Relaxed structures from a DFT study of these cases:
- a Si vacancy with added H near the interface of SiO2 on Si0.75Ge0.25(001) strained to Si
- a Si vacancy near the interface of SiO2 on Si0.75Ge0.25(001) strained to Si

They can include metastable forms and reference structures, such as a clean host or a free molecule. Learned potentials proposed many of the starting structures, and made any amorphous part.

A periodic cell (Ge20H7O69Si112, charge -3), relaxed in r2SCAN:
208
Lattice="10.8886 0 0 0 10.8886 0 0.5327 0.1803 30.2467" pbc="T T T"
O 2.816 8.204 0.127
O 8.331 2.71 0.228
Si 1.662 7.112 0.606
Si 3.934 9.322 0.64
Si 1.296 1.304 0.73
Si 4.404 4.122 0.661
Si 7.254 1.577 0.778
Si 9.438 3.778 0.847
Si 7.464 7.394 0.781
Si 9.148 9.114 0.765
Si 2.81 5.423 1.853
Si 5.579 8.215 1.948
Si 2.829 0.044 1.975
Si 8.332 5.528 1.969
Si 0.097 8.208 1.971
Si 5.689 2.78 2.065
Si 8.29 10.858 2.103
Si 0.042 2.611 2.186
Si 4.216 1.412 3.333
Si 1.502 4.073 3.326
Si 4.202 6.789 3.268
Si 1.47 9.557 3.35
Si 7.01 4.163 3.407
Si 9.704 6.813 3.38
Si 6.853 9.558 3.419
Si 9.605 1.289 3.534
Si 2.878 2.768 4.715
Si 2.868 8.18 4.66
Si 8.301 8.191 4.709
Ge 5.508 0.031 4.803
Si 8.311 2.771 4.791
Ge 0.139 5.417 4.771
Ge 5.536 5.458 4.751
Ge 0.122 10.825 4.848
Ge 1.537 6.843 6.147
Ge 1.521 1.4 6.159
Ge 6.932 1.426 6.192
Si 4.193 4.087 6.166
Si 9.661 4.067 6.198
Ge 6.95 6.854 6.158
Si 4.148 9.505 6.154
Si 9.606 9.478 6.2
Si 8.305 5.441 7.538
Si 5.537 8.201 7.54
Si 10.996 8.158 7.544
Si 2.839 10.877 7.55
Si 11.016 2.723 7.569
Si 5.546 2.772 7.569
Si 2.88 5.452 7.556
Si 8.293 10.898 7.555
Si 4.184 1.388 8.89
Si 9.637 1.374 8.936
Si 1.52 4.068 8.898
Si 6.95 4.098 8.924
Si 4.211 6.837 8.934
Si 9.648 6.8 8.906
Si 1.468 9.519 8.908
Si 6.903 9.556 8.902
Si 8.276 8.189 10.225
Si 2.883 2.741 10.296
Si 8.318 2.772 10.315
Ge 11.017 5.394 10.276
Ge 5.593 5.467 10.332
Si 2.835 8.193 10.296
Ge 10.967 10.84 10.332
Ge 5.516 10.922 10.303
Ge 1.525 1.357 11.697
Ge 6.906 1.436 11.723
Si 4.23 4.078 11.719
Si 9.617 4.14 11.744
Ge 1.444 6.843 11.708
Si 9.605 9.414 11.699
Si 4.142 9.57 11.709
Ge 7.03 6.841 11.752
Si 11.008 2.732 13.025
Si 5.571 8.264 13.014
Si 8.216 10.807 12.998
Si 2.887 5.461 13.056
Si 10.626 7.802 13.109
Si 5.606 2.852 13.195
Si 8.646 5.766 13.201
Si 2.786 10.847 13.179
Si 1.242 9.27 14.211
Si 9.613 1.282 14.252
Si 1.537 4.055 14.39
Si 7.145 4.296 14.419
Si 4.26 6.899 14.372
Si 4.189 1.444 14.507
Si 6.904 9.513 14.494
H 10.095 6.221 15.432
Si 8.386 8.083 15.641
Si 10.851 10.66 15.555
Si 8.363 2.671 15.672
Si 2.726 8.147 15.657
Ge 5.805 5.755 15.818
Si 3.035 2.98 15.901
Ge 5.54 10.934 15.883
Ge 11.15 5.26 15.976
O 1.095 0.717 16.305
Si 10.089 3.459 17.047
Si 4.233 4.612 17.044
Si 9.298 9.69 17.01
Si 7.283 1.162 17.119
Si 1.847 6.547 17.146
Si 3.904 9.602 17.052
Si 0.85 1.87 17.406
O 2.331 2.548 17.385
Ge 6.956 7.274 17.434
O 8.353 10.918 17.643
O 3.102 5.634 17.691
H 3 10.498 17.827
O 5.013 3.949 18.326
H 9.681 3.756 18.44
O 9.95 8.964 18.375
O 6.828 2.012 18.458
O 1.12 7.23 18.451
Si 5.31 8.556 18.56
O 0.453 1.127 18.802
Si 6.334 3.419 19.068
O 7.542 4.505 19.126
Si 10.611 7.685 19.11
O 9.592 6.41 19.174
Si 7.985 6.077 19.308
O 5.885 9.865 19.433
O 4.718 7.561 19.765
Si 10.959 1.218 20.348
O 5.862 3.143 20.591
O 11.01 8.15 20.629
O 9.358 1.169 20.689
O 0.668 2.602 20.917
O 7.741 6.357 20.937
Si 5.626 10.427 20.916
O 4.645 0.819 21.017
O 0.71 10.783 21.05
O 3.268 3.003 21.231
Si 4.732 2.378 21.434
Si 4.561 7.704 21.359
O 7.035 10.915 21.533
O 1.595 4.982 21.634
Si 10.913 9.424 21.602
Si 8.591 0.262 21.798
Si 1.789 3.36 21.78
O 3.041 7.3 21.764
O 4.933 9.232 21.787
O 9.336 9.715 21.877
O 5.522 6.71 22.202
Si 7.026 6.146 22.364
Si 2.339 6.083 22.553
O 7.001 4.59 22.858
O 5.217 2.564 22.98
O 0.755 9.121 23.01
O 8.724 0.988 23.238
O 1.548 2.848 23.297
O 3.484 5.252 23.346
O 7.724 6.989 23.577
O 1.345 6.667 23.685
Si 6.217 3.533 23.807
H 2.016 3.268 24.025
Si 0.665 8.04 24.191
O 10.032 7.717 24.544
Si 8.097 1.23 24.695
O 7.217 2.588 24.66
O 5.358 4.383 24.892
Si 3.937 5.136 24.88
Si 8.567 7.223 24.933
O 7.196 10.825 25.138
O 1.383 8.616 25.504
O 2.767 4.228 25.554
O 4.059 6.595 25.552
O 9.34 1.459 25.708
O 8.674 5.819 25.753
O 7.946 8.385 25.89
O 5.436 8.858 25.951
Si 6.884 9.585 26.147
H 2.833 10.601 26.087
O 0.765 2.714 26.382
Si 4.553 7.678 26.652
Si 2.146 9.441 26.664
Si 10.16 2.247 26.852
Si 2.041 3.59 26.851
O 9.35 3.616 27.192
Si 8.961 5.196 27.224
O 3.253 8.409 27.288
O 3.119 2.636 27.578
O 6.929 10.214 27.643
O 5.286 4.173 27.651
O 5.42 6.849 27.749
O 1.628 4.806 27.817
O 1.081 9.965 27.762
O 10.186 6.037 27.898
O 5.369 1.462 27.966
O 10.345 1.192 28.069
O 7.605 5.357 28.078
Si 4.572 2.838 28.261
Si 6.021 5.459 28.345
Si 6.153 0.252 28.732
Si 0.573 5.551 28.795
Si 11.029 10.788 28.799
O 9.927 9.777 29.422
O 1.375 6.756 29.506
O 5.102 10.206 29.529
H 7.704 7.338 29.591
O 7.219 0.963 29.701
O 4.432 3.135 29.841
O 10.896 4.469 29.836
O 5.75 5.384 29.94
H 2.354 2.458 30.015
O 1.001 0.393 30.06

A periodic cell (Ge20H7O69Si112, charge -2, net moment 1 μB), relaxed in r2SCAN:
208
Lattice="10.8886 0 0 0 10.8886 0 0.5327 0.1803 30.2467" pbc="T T T"
O 2.82 8.199 0.139
O 8.331 2.708 0.238
Si 4.406 4.122 0.644
Si 1.661 7.106 0.596
Si 3.939 9.321 0.629
Si 1.286 1.289 0.714
Si 9.148 9.111 0.747
Si 7.252 1.569 0.765
Si 9.442 3.781 0.836
Si 7.457 7.386 0.758
Si 2.814 5.419 1.849
Si 5.583 8.208 1.943
Si 2.829 0.043 1.968
Si 8.323 5.528 1.962
Si 0.102 8.209 1.963
Si 5.687 2.775 2.055
Si 8.293 10.854 2.097
Si 0.046 2.612 2.18
Si 4.218 1.407 3.325
Si 1.501 4.075 3.323
Si 4.207 6.78 3.264
Si 1.475 9.558 3.347
Si 7.005 4.156 3.401
Si 9.705 6.809 3.368
Si 6.855 9.554 3.412
Si 9.615 1.282 3.525
Si 2.878 2.761 4.712
Si 2.873 8.176 4.662
Si 8.302 8.185 4.709
Si 8.314 2.761 4.788
Ge 0.139 5.421 4.762
Ge 5.539 5.452 4.751
Ge 0.129 10.825 4.848
Ge 5.51 10.915 4.792
Ge 1.533 6.84 6.138
Si 4.158 9.505 6.15
Ge 1.525 1.401 6.161
Ge 6.932 1.413 6.182
Si 4.191 4.08 6.159
Si 9.665 4.07 6.185
Ge 6.952 6.846 6.153
Si 9.614 9.471 6.192
Si 2.868 5.448 7.543
Si 8.307 5.436 7.536
Si 5.55 8.2 7.538
Si 2.846 10.874 7.546
Si 8.295 10.88 7.542
Si 11.02 2.739 7.563
Si 5.545 2.758 7.557
Si 11.006 8.159 7.551
Si 4.188 1.382 8.889
Si 9.647 1.362 8.899
Si 1.517 4.079 8.911
Si 6.942 4.085 8.909
Si 4.195 6.84 8.907
Si 9.654 6.794 8.904
Si 1.482 9.522 8.912
Si 6.927 9.537 8.911
Si 8.315 8.182 10.248
Si 2.883 2.741 10.293
Si 8.298 2.717 10.27
Ge 5.551 5.447 10.289
Ge 11.022 5.42 10.3
Si 2.842 8.186 10.299
Ge 5.526 10.907 10.29
Ge 10.983 10.867 10.311
Ge 1.535 1.372 11.704
Ge 6.904 1.409 11.723
Si 9.646 4.029 11.666
Si 4.21 4.082 11.721
Ge 6.966 6.826 11.682
Ge 1.459 6.861 11.74
Si 9.661 9.442 11.693
Si 4.166 9.561 11.705
Si 8.343 5.414 13.03
Si 5.578 8.237 13.018
Si 8.248 10.803 12.99
Si 11.037 2.739 13.064
Si 2.874 5.449 13.084
Si 5.569 2.811 13.179
Si 10.778 7.979 13.159
Si 2.846 10.886 13.162
H 9.379 6.426 13.545
Si 9.617 1.284 14.259
Si 1.367 9.379 14.262
Si 4.257 6.894 14.379
Si 4.19 1.437 14.539
Si 1.457 4.155 14.462
Si 7.031 4.168 14.519
Si 6.967 9.464 14.462
Si 10.903 10.719 15.58
Si 8.419 2.666 15.725
Si 2.755 8.142 15.695
Ge 10.902 5.567 15.813
Ge 5.785 5.761 15.846
Si 8.428 8.1 15.769
Si 3.005 3.008 15.927
Ge 5.601 10.904 15.887
O 1.086 0.854 16.297
Si 10.138 3.638 17.003
Si 7.322 1.16 17.142
Si 4.21 4.621 17.073
Si 1.774 6.516 17.119
Si 3.95 9.598 17.058
Si 9.399 9.725 17.08
Si 0.829 1.986 17.424
O 2.344 2.596 17.431
Ge 6.969 7.232 17.475
O 3.052 5.624 17.68
O 8.39 10.912 17.666
H 3.053 10.531 17.798
O 5.016 3.965 18.339
H 9.668 3.877 18.388
O 10.005 8.986 18.44
O 6.814 2.005 18.459
O 1.127 7.211 18.466
Si 5.334 8.558 18.585
O 0.385 1.19 18.777
Si 6.327 3.411 19.085
O 7.545 4.487 19.154
O 9.593 6.423 19.206
Si 10.64 7.675 19.154
Si 8 6.052 19.345
O 5.919 9.857 19.455
O 4.74 7.551 19.767
Si 10.934 1.233 20.338
O 5.85 3.126 20.601
O 9.338 1.175 20.697
O 11.038 8.132 20.672
O 0.654 2.605 20.919
Si 5.632 10.419 20.939
O 4.641 0.803 21.023
O 7.739 6.347 20.957
O 0.7 10.784 21.002
O 3.255 2.988 21.236
Si 4.718 2.363 21.445
Si 4.561 7.691 21.364
O 1.586 4.979 21.63
Si 10.924 9.436 21.606
O 7.032 10.911 21.569
O 3.037 7.294 21.746
Si 8.592 0.261 21.814
Si 1.777 3.357 21.783
O 4.934 9.217 21.793
O 9.344 9.718 21.873
O 5.513 6.691 22.207
Si 7.015 6.132 22.382
Si 2.326 6.086 22.543
O 6.995 4.575 22.864
O 5.203 2.553 22.99
O 0.768 9.164 23.021
O 8.737 0.986 23.253
O 1.531 2.849 23.3
O 3.469 5.256 23.343
O 7.704 6.981 23.592
O 1.334 6.687 23.668
Si 6.206 3.521 23.814
H 2.006 3.266 24.026
Si 0.66 8.059 24.181
O 10.02 7.74 24.514
Si 8.093 1.224 24.702
O 7.205 2.577 24.669
O 5.347 4.381 24.891
Si 3.927 5.136 24.873
Si 8.57 7.225 24.929
O 7.193 10.816 25.135
O 2.76 4.224 25.549
O 1.365 8.608 25.514
O 4.047 6.592 25.553
O 9.325 1.453 25.729
O 8.7 5.82 25.748
O 7.947 8.376 25.9
O 5.434 8.852 25.945
Si 6.883 9.575 26.14
H 2.821 10.602 26.075
O 0.759 2.708 26.383
Si 4.545 7.678 26.646
Si 2.14 9.441 26.658
Si 2.036 3.585 26.842
Si 10.155 2.247 26.857
O 9.352 3.619 27.205
Si 8.963 5.198 27.219
O 3.251 8.415 27.287
O 3.113 2.633 27.575
O 5.283 4.17 27.648
O 6.927 10.207 27.639
O 1.626 4.803 27.811
O 5.409 6.851 27.751
O 1.085 9.968 27.769
O 10.18 6.041 27.911
O 5.367 1.462 27.966
O 10.345 1.199 28.083
O 7.601 5.364 28.066
Si 4.566 2.837 28.252
Si 6.017 5.46 28.332
Si 6.154 0.249 28.718
Si 0.574 5.548 28.785
Si 11.021 10.784 28.794
O 9.914 9.767 29.408
O 1.375 6.753 29.503
O 5.104 10.205 29.525
H 7.706 7.342 29.566
O 7.222 0.954 29.693
O 4.423 3.134 29.836
O 10.907 4.467 29.837
O 5.754 5.383 29.932
H 2.345 2.425 29.983
O 0.971 0.368 30.082

A periodic cell (Ge20H7O69Si112, charge -2, net moment 1 μB), relaxed in r2SCAN:
208
Lattice="10.8886 0 0 0 10.8886 0 0.5327 0.1803 30.2467" pbc="T T T"
O 2.813 8.2 0.142
O 8.328 2.711 0.241
Si 4.401 4.124 0.647
Si 1.654 7.106 0.597
Si 3.935 9.322 0.63
Si 1.283 1.29 0.717
Si 7.248 1.571 0.767
Si 9.44 3.785 0.836
Si 7.453 7.389 0.764
Si 9.144 9.113 0.752
Si 2.809 5.421 1.852
Si 5.579 8.211 1.948
Si 2.826 0.044 1.971
Si 8.325 5.532 1.968
Si 0.095 8.207 1.968
Si 5.683 2.777 2.058
Si 8.288 10.857 2.1
Si 0.043 2.615 2.181
Si 4.215 1.409 3.331
Si 1.499 4.076 3.328
Si 4.203 6.783 3.267
Si 1.468 9.557 3.346
Si 7.004 4.161 3.401
Si 9.702 6.811 3.384
Si 6.849 9.559 3.418
Si 9.611 1.286 3.526
Si 2.877 2.765 4.72
Si 2.866 8.177 4.663
Si 8.296 8.194 4.719
Ge 5.507 0.032 4.804
Si 8.312 2.767 4.789
Ge 0.141 5.417 4.776
Ge 5.538 5.456 4.751
Ge 0.123 10.825 4.845
Ge 1.54 6.84 6.15
Ge 1.52 1.395 6.159
Ge 6.931 1.427 6.19
Si 4.197 4.085 6.165
Si 9.663 4.062 6.198
Ge 6.945 6.85 6.16
Si 4.146 9.506 6.151
Si 9.607 9.485 6.202
Si 8.304 5.439 7.538
Si 5.534 8.204 7.541
Si 10.999 8.16 7.546
Si 11.018 2.718 7.573
Si 5.549 2.77 7.572
Si 2.886 5.45 7.557
Si 2.84 10.878 7.552
Si 8.293 10.904 7.559
Si 4.185 1.387 8.893
Si 9.639 1.371 8.949
Si 1.531 4.059 8.894
Si 6.951 4.098 8.927
Si 4.212 6.838 8.941
Si 9.65 6.798 8.901
Si 1.47 9.518 8.911
Si 6.898 9.562 8.896
Si 8.271 8.193 10.208
Si 2.888 2.736 10.303
Si 8.316 2.773 10.321
Ge 11.029 5.391 10.257
Ge 5.597 5.466 10.338
Si 2.836 8.196 10.3
Ge 10.973 10.835 10.339
Ge 5.517 10.926 10.308
Ge 1.527 1.354 11.704
Ge 6.907 1.438 11.729
Si 4.233 4.08 11.724
Si 9.645 4.134 11.728
Ge 1.453 6.825 11.698
Ge 7.026 6.862 11.743
Si 9.582 9.418 11.69
Si 4.145 9.568 11.712
Si 11.016 2.73 13.034
Si 5.572 8.269 13.025
Si 8.21 10.81 13.008
Si 2.89 5.459 13.065
Si 10.613 7.788 13.067
Si 5.619 2.865 13.198
Si 8.661 5.777 13.153
Si 2.781 10.832 13.179
Si 1.224 9.248 14.237
Si 9.611 1.284 14.255
Si 1.538 4.058 14.401
Si 7.165 4.319 14.443
Si 4.262 6.899 14.377
Si 4.191 1.443 14.515
Si 6.899 9.521 14.507
H 10.097 6.222 15.453
Si 10.846 10.665 15.566
Si 8.374 2.676 15.684
Si 2.73 8.14 15.669
Si 8.378 8.101 15.659
Ge 5.808 5.767 15.832
Si 3.038 2.98 15.907
Ge 5.536 10.938 15.896
Ge 11.153 5.258 15.991
O 1.104 0.723 16.291
Si 9.302 9.699 17.027
Si 7.281 1.167 17.129
Si 10.1 3.453 17.062
Si 4.239 4.609 17.052
Si 3.9 9.606 17.059
Si 1.851 6.545 17.16
Si 0.861 1.861 17.412
O 2.341 2.541 17.388
Ge 6.959 7.28 17.448
O 8.353 10.925 17.647
O 3.107 5.631 17.695
H 2.989 10.499 17.828
O 5.02 3.947 18.328
O 9.954 8.966 18.382
O 6.831 2.016 18.464
H 9.688 3.756 18.451
O 1.124 7.234 18.456
Si 5.309 8.563 18.568
O 0.458 1.105 18.796
Si 6.339 3.423 19.078
O 7.548 4.509 19.117
Si 10.616 7.688 19.122
O 9.597 6.413 19.171
Si 7.993 6.077 19.316
O 5.881 9.875 19.428
O 4.719 7.564 19.763
Si 10.968 1.214 20.346
O 5.87 3.15 20.599
O 11.012 8.153 20.638
O 9.367 1.169 20.685
O 0.681 2.605 20.892
O 7.744 6.355 20.937
Si 5.629 10.434 20.918
O 4.65 0.826 21.016
O 0.719 10.783 21.053
O 3.274 3.012 21.226
Si 4.735 2.384 21.439
Si 4.561 7.707 21.361
O 7.042 10.917 21.525
O 1.596 4.987 21.624
Si 10.919 9.428 21.613
Si 8.597 0.267 21.798
Si 1.792 3.365 21.768
O 3.041 7.305 21.761
O 4.937 9.235 21.783
O 9.342 9.722 21.882
O 5.523 6.71 22.197
Si 7.025 6.147 22.367
Si 2.339 6.085 22.548
O 7.002 4.592 22.861
O 5.217 2.568 22.985
O 0.759 9.123 23.019
O 8.722 0.999 23.235
O 1.541 2.848 23.281
O 3.486 5.253 23.339
O 7.722 6.993 23.575
O 1.348 6.665 23.685
Si 6.217 3.536 23.812
H 2.009 3.263 24.012
Si 0.667 8.036 24.195
O 10.033 7.711 24.545
Si 8.094 1.232 24.692
O 7.215 2.591 24.667
O 5.357 4.389 24.895
Si 3.934 5.137 24.873
Si 8.567 7.222 24.93
O 7.192 10.825 25.13
O 2.765 4.224 25.546
O 1.379 8.607 25.514
O 4.048 6.594 25.553
O 9.333 1.452 25.713
O 8.667 5.817 25.751
O 7.947 8.384 25.889
O 5.434 8.855 25.942
Si 6.882 9.583 26.135
H 2.823 10.604 26.086
O 0.76 2.711 26.379
Si 4.55 7.679 26.646
Si 2.144 9.439 26.664
Si 10.156 2.245 26.848
Si 2.037 3.588 26.839
O 9.348 3.614 27.197
Si 8.955 5.193 27.218
O 3.258 8.415 27.293
O 3.112 2.635 27.575
O 6.925 10.212 27.635
O 5.282 4.171 27.651
O 5.419 6.851 27.746
O 1.627 4.805 27.809
O 1.084 9.96 27.772
O 10.179 6.037 27.898
O 5.363 1.463 27.97
O 10.345 1.193 28.073
O 7.603 5.355 28.082
Si 4.564 2.839 28.255
Si 6.018 5.46 28.336
Si 6.152 0.25 28.719
Si 0.571 5.549 28.78
Si 11.019 10.782 28.793
O 9.912 9.769 29.412
O 1.368 6.754 29.502
O 5.104 10.203 29.527
H 7.704 7.342 29.573
O 7.22 0.955 29.694
O 4.419 3.137 29.838
O 10.9 4.469 29.832
O 5.746 5.388 29.935
H 2.345 2.426 29.987
O 0.969 0.372 30.08

A periodic cell (Ge20H7O69Si112, charge -1), relaxed in r2SCAN:
208
Lattice="10.8886 0 0 0 10.8886 0 0.5327 0.1803 30.2467" pbc="T T T"
O 2.813 8.202 0.143
O 8.326 2.71 0.238
Si 4.397 4.121 0.634
Si 1.655 7.107 0.593
Si 3.935 9.322 0.625
Si 1.279 1.289 0.709
Si 9.141 9.11 0.742
Si 7.247 1.569 0.759
Si 9.437 3.783 0.831
Si 7.448 7.386 0.754
Si 2.807 5.421 1.845
Si 5.577 8.208 1.941
Si 2.824 0.045 1.963
Si 5.678 2.775 2.047
Si 8.315 5.528 1.958
Si 0.093 8.21 1.961
Si 8.288 10.855 2.093
Si 0.041 2.615 2.175
Si 4.209 1.41 3.32
Si 1.493 4.08 3.319
Si 4.199 6.782 3.26
Si 1.467 9.561 3.341
Si 6.994 4.157 3.394
Si 9.693 6.811 3.366
Si 6.848 9.556 3.407
Si 9.608 1.284 3.519
Si 2.868 2.765 4.707
Ge 5.529 5.452 4.745
Si 2.864 8.178 4.657
Si 8.29 8.186 4.707
Ge 5.501 0.028 4.785
Si 8.304 2.763 4.78
Ge 0.13 5.424 4.758
Ge 0.12 10.827 4.842
Ge 1.524 6.843 6.133
Si 4.148 9.51 6.143
Ge 1.513 1.406 6.155
Ge 6.921 1.414 6.174
Si 4.18 4.083 6.154
Si 9.651 4.075 6.179
Ge 6.934 6.848 6.152
Si 9.606 9.472 6.184
Si 5.533 2.758 7.548
Si 8.291 5.439 7.531
Si 2.857 5.451 7.539
Si 5.528 8.201 7.538
Si 10.998 8.162 7.545
Si 2.837 10.88 7.538
Si 8.284 10.878 7.532
Si 11.008 2.746 7.555
Si 4.175 1.387 8.885
Si 9.632 1.365 8.883
Si 1.506 4.085 8.907
Si 6.923 4.087 8.9
Si 4.171 6.843 8.915
Si 9.642 6.798 8.894
Si 1.476 9.528 8.905
Si 6.913 9.538 8.901
Si 8.304 8.186 10.238
Si 2.873 2.749 10.289
Si 8.274 2.709 10.253
Ge 5.535 5.448 10.286
Ge 11.004 5.423 10.295
Si 2.811 8.189 10.313
Ge 5.513 10.906 10.281
Ge 10.985 10.888 10.291
Si 9.634 4.01 11.639
Ge 1.53 1.38 11.704
Ge 6.875 1.417 11.715
Si 4.183 4.096 11.724
Ge 6.961 6.823 11.671
Si 9.643 9.483 11.658
Si 4.162 9.559 11.702
Ge 1.406 6.867 11.761
Si 8.317 5.37 13.001
Si 5.575 8.224 13.015
Si 8.242 10.824 12.974
Si 11.018 2.738 13.062
Si 2.847 5.47 13.094
Si 5.543 2.814 13.176
Si 10.73 8.06 13.166
Si 2.845 10.887 13.155
H 9.329 6.32 13.604
Si 9.609 1.285 14.267
Si 1.367 9.404 14.275
Si 4.251 6.895 14.387
Si 7.014 9.429 14.427
Si 4.178 1.433 14.537
Si 1.408 4.184 14.456
Si 7.01 4.152 14.519
Si 10.927 10.754 15.594
Si 8.402 2.656 15.73
Si 2.76 8.159 15.697
Ge 5.792 5.765 15.846
Si 8.543 8.1 15.777
Ge 10.884 5.542 15.936
Ge 5.629 10.879 15.879
Si 2.994 3.03 15.952
O 1.108 0.91 16.282
Si 10.09 3.604 17.066
Si 4.216 4.641 17.089
Si 3.982 9.589 17.058
Si 9.467 9.751 17.122
Si 7.323 1.15 17.152
Si 1.79 6.575 17.162
Si 0.838 1.994 17.453
O 2.341 2.631 17.46
Ge 7.037 7.206 17.456
O 3.045 5.64 17.682
O 8.389 10.89 17.66
H 3.111 10.531 17.82
O 5.021 3.976 18.345
O 6.81 2.003 18.456
H 9.627 3.817 18.454
O 1.154 7.255 18.511
O 10.025 8.999 18.485
Si 5.392 8.557 18.57
O 0.391 1.161 18.775
Si 6.33 3.41 19.096
O 7.551 4.484 19.153
O 9.622 6.423 19.213
Si 10.657 7.686 19.208
Si 8.03 6.038 19.366
O 5.947 9.866 19.43
O 4.811 7.529 19.733
Si 10.948 1.224 20.348
O 5.856 3.124 20.605
O 9.353 1.17 20.695
O 11.039 8.13 20.724
O 0.676 2.605 20.891
Si 5.65 10.417 20.924
O 4.658 0.799 21.006
O 7.769 6.334 20.968
O 0.717 10.78 21.013
O 3.267 2.979 21.24
Si 4.589 7.673 21.333
Si 4.728 2.354 21.454
O 1.599 4.977 21.611
O 7.048 10.903 21.553
O 3.06 7.273 21.687
Si 10.938 9.447 21.651
Si 8.6 0.271 21.826
Si 1.787 3.357 21.778
O 4.948 9.204 21.753
O 9.359 9.733 21.906
O 5.531 6.678 22.184
Si 7.029 6.119 22.392
Si 2.346 6.087 22.52
O 7.002 4.563 22.869
O 5.221 2.535 22.993
O 0.785 9.186 23.061
O 8.725 1.018 23.249
O 1.52 2.849 23.288
O 3.484 5.26 23.326
O 1.364 6.703 23.64
O 7.702 6.977 23.598
Si 6.209 3.514 23.826
H 1.977 3.267 24.025
Si 0.671 8.048 24.195
O 10.03 7.704 24.492
Si 8.094 1.229 24.712
O 7.204 2.581 24.694
O 5.34 4.377 24.889
Si 3.923 5.139 24.865
Si 8.578 7.217 24.933
O 7.202 10.813 25.129
O 2.746 4.234 25.533
O 4.047 6.595 25.545
O 1.354 8.569 25.548
O 9.333 1.447 25.729
O 8.691 5.813 25.752
O 7.971 8.382 25.895
O 5.451 8.841 25.932
Si 6.895 9.572 26.136
H 2.802 10.586 26.051
O 0.76 2.711 26.377
Si 4.556 7.676 26.639
Si 2.142 9.429 26.665
Si 2.037 3.589 26.834
Si 10.16 2.245 26.858
O 9.353 3.613 27.208
Si 8.964 5.191 27.222
O 3.271 8.42 27.289
O 3.121 2.635 27.555
O 5.294 4.166 27.646
O 6.928 10.203 27.635
O 5.42 6.845 27.741
O 1.633 4.799 27.815
O 1.101 9.964 27.785
O 10.185 6.037 27.904
O 5.366 1.459 27.965
O 10.356 1.196 28.084
O 7.609 5.359 28.08
Si 4.568 2.835 28.244
Si 6.023 5.457 28.329
Si 6.154 0.245 28.713
Si 0.577 5.548 28.78
Si 11.023 10.779 28.797
O 9.91 9.762 29.404
O 1.373 6.755 29.501
O 5.106 10.202 29.525
H 7.695 7.342 29.564
O 7.221 0.95 29.692
O 4.411 3.135 29.828
O 10.906 4.472 29.838
O 5.747 5.385 29.93
H 2.334 2.417 29.967
O 0.956 0.36 30.1
